Simulation summary

formula	symmetry	functional	net magnetization [μB per atom]
orthorhombic ZrVW	Amm2, no. 38	PBE	0.00